Computed values

## TiC (Pm-3m)
r2SCAN meta-GGA results
remark: the magnetic order is undecided
largest atom-resolved magnetic moment: 0.50 μ_B
saturation magnetic polarisation Js: 0.37 T
magnitude of the spin polarisation P at the Fermi energy: 10 %
energy advantage of parallel spin alignment over the best alternative arrangement: 46 meV per magnetic atom